First-principles data

formula	symmetry	case	method	result
LuNiSn4	Cmmm	(001) surface, ending in Lu2Sn3 over Ni2Sn5	r²SCAN	E$_{vac}$ − E$_{F}$ 3.85 eV
SrSnS3	Pnma	La on Sr's site, in the growth that favours it most	r2SCAN with HSE06 band edges	defect formation energy E^f for a mid-gap Fermi level -0.26 eV
tetragonal AlTiRh$_{2}$	I4/mmm, no. 139	(001) facet, half a layer of Rh termination above TiAl	r²SCAN	Rh surface-atom displacement along the outward normal, referenced to the slab center -0.23 Å
NiPtF6	R-3	neutral Ni vacancy, Ni-rich	r2SCAN+U	formation energy 6.65 eV